Simulation summary

Task: estimate the HSE06 on r2SCAN geometries result for an In atom (bonded to 6 O; 2.81 Å from the defect) at interstitial H (charge -1; as a hydroxyl; nearest metals Zn at 2.4 Å, In at 2.7 Å, In at 2.8 Å, Zn at 2.9 Å and In at 2.9 Å) in InGaZnO4 (amorphous, low density, 4.75 g/cm³) (remark: such values missed their lab check, which had only other elements; a learned potential made the glass; metals trap two of the electrons, and in HSE06 such forms are almost never as stable as charge +1; includes a lasting rearrangement of the glass).
Answer: quadrupole coupling C_Q of ¹¹⁵In 47 MHz

Q: What does LAK on r2SCAN geometries give for an In atom (with a share of the trapped electrons; neighbours O at 2.13, 2.31, 2.35 and 2.35 Å; nearest metal Zn at 2.99 Å; 1.78 Å from the defect) at an O vacancy (charge 0; the missing O was bonded to 3 In and 1 Zn; nearest metals In at 1.8 Å, Zn at 1.8 Å, In at 2.5 Å, In at 3.1 Å and Zn at 3.6 Å) in In-Ga-Zn oxide (amorphous, 4:2:3 metal atomic ratio) (remark: such values missed their lab check, which had only other elements; a learned potential made the glass; the sign means little, as η is near 1)?
A: The quadrupole coupling C_Q of ¹¹⁵In is -272 MHz and the field-gradient asymmetry η is 0.91.